Computed values

Formula & System & Functional & Remark & Result \\
\hline
bare cobalt(0001) & reaction HfCl4 → HfCl3* + Cl* at a full inhibitor layer of aniline (bound by aniline → C6H6N* + ½ H2; 2.0 per nm²), less one molecule per cell,, A = 1.47 nm², P = 10 Pa & transition-state theory on rev-vdW-DF2//r2SCAN+rVV10 & not checked against measurements; an unconfirmed saddle; with estimated vibrations & Arrhenius activation energy of the reaction from the adsorbed state (250 °C) 0.14 eV; log10 of the rate constant of the reaction from the adsorbed state in s⁻¹ (250 °C) 11.8; log10 of the reverse rate constant in s⁻¹ (250 °C) 11.8; log10 of the forward rate per site in s⁻¹, ignoring the reverse reaction (250 °C) 4.1 \\
Ir_i in amorphous Si₃N₄ & q = +3, EF = Eg/2 above the VBM, average of the lowest-energy sites of all cells & PBEsol on r2SCAN geometries & not checked against measurements; a learned potential made the glass; charge or spin leaves the guest in some cells; an electronic state is unsure; the guest binds to a flaw of the glass in some cells & solution energy (against bulk Ir) 5.52 eV; solution energy (against a free Ir atom) -2.85 eV \\
N on O's site in amorphous In-Zn oxide (In:Zn = 5:1) & at an O site originally bonded to In at 2.08 Å, In at 2.13 Å, In at 2.17 Å, In at 2.27 Å & HSE06 (relaxed in HSE06) & a learned potential made the glass; not checked against measurements, and a related check on crystals missed; one site in one model & reaction energy of filling the O vacancy (negative if favourable) (from ½N2, charge 0 when empty and -1 when filled, Fermi level at the conduction band minimum) 0.92 eV; reaction energy of filling the O vacancy (negative if favourable) (from ½N2, charge +2 when empty and -1 when filled, Fermi level at the conduction band minimum) 1.65 eV \\
surface reaction BCl_ads + H_ads → HCl_ads + B_ads on Ru(0001) & - & RPBE//rev-vdW-DF2 & not checked against measurements & reaction energy (each species adsorbed separately) 1.77 eV \\
otherwise clean Al0.25Ga0.75N(10-10) & reaction NH3(g) + CH3* → NH2* + CH4(g) (exchange with a surface group; the molecule's H atom bonds to the surface group's C atom, and the rest of the molecule stays on the surface) at a surface Ga atom, a neighbouring N bears H, 1.29 nm² cell & RPBE//r2SCAN+rVV10 & not checked against measurements; one random arrangement of the alloy & adsorption energy before reaction (negative if bound) -0.99 eV; reaction energy (from the separated reactants to the separated products) -0.41 eV; reaction energy (from the separated reactants to the adsorbed products, before desorption) -0.26 eV; desorption energy of the gaseous product -0.15 eV \\
Ge-Si bond oxidation by CH3CO3H(aq) (SiGe under native oxide, cluster model Ge(OSiH₃)₂(SiH₃)-SiH₃) & reactants plus 3 explicit H2O, etchant conc. 1 M, multistep oxidative route & r2SCAN-D4/SMD//B3LYP-D4 & this method missed its lab check; the change with temperature is unreliable; ωB97M-V's barriers for Ge and SiGe are far above those from measured etch rates & log10 of the Eyring rate per bond in s⁻¹ (80 °C, 1 mol/L of etchant) 0.3 \\
gaseous V(NH2) & name: amidovanadium & binary-encounter-Bethe (BEB) theory on Hartree-Fock orbitals with an ωB97M-V threshold & not checked against measurements; Hartree-Fock's electronic state may differ from DFT's & total electron-impact ionization cross section at 50 eV 6.91 Å²; total electron-impact ionization cross section at 70 eV 7.04 Å²; total electron-impact ionization cross section at 100 eV 6.76 Å²; total electron-impact ionization cross section at 200 eV 5.40 Å²; total electron-impact ionization cross section at 500 eV 3.25 Å²; total electron-impact ionization cross section at 1000 eV 2.00 Å² \\
neutral O loss channel in DEA to gaseous WOF₄(AsH₃) leaving WF₄(AsH₃)⁻ as a loosely bound complex & - & PBE0-D3(BJ)//ωB97X-D3(BJ) & not checked against measurements & thermochemical threshold energy at 0 K 5.32 eV \\
Si-O bond breaking by H2O, with assistance from H₂SO₄, in the water-solvated SiF₃-OSi(OH)₃ cluster model of SiO₂ & 3 additional explicit water molecules, 1 M preassociated etchant, associative pathway & ωB97M-V/SMD//B3LYP-D4 & this method missed its lab check & electronic energy of the product complex relative to the separated reactants -32.1 kJ/mol \\
gas-phase dissociative electron attachment e⁻ + SnCl2(OEt) → SnCl(OEt)⁻ + Cl & - & PBE0-D3(BJ)//ωB97X-D3(BJ) & not checked against measurements & thermochemical threshold energy at 0 K 0.79 eV \\
t-HfO₂ (112) slab in vacuum (P42/nmc, 8 cation layers) & Miller indices refer to a 3.6 × 3.6 × 5.2 Å cell, 3 O per 36 Å² cell on each surface replaced by 2 F each & r2SCAN+rVV10 & not checked against measurements; the film left that phase as it relaxed, and what it became depends on the search; rough & energy of a triplet state above the singlet 5.6 eV \\
a-InGaZnO₄ model prepared by cooling at 270 K/ps & Zn atom (bonded to 4 O; 2.45 Å from the defect) at an O vacancy holding one H (charge +1; as H on metal; the missing O was bonded to 1 In, 1 Ga and 2 Zn; nearest metals Ga at 1.9 Å, In at 2.2 Å, Zn at 2.3 Å, Zn at 2.5 Å and Zn at 3.6 Å) & r²SCAN & such values missed their lab check; a learned potential made the glass; includes a lasting rearrangement of the glass; the sign means little, as η is near 1 & quadrupole coupling C_Q of ⁶⁷Zn 21.1 MHz; field-gradient asymmetry η 0.94 \\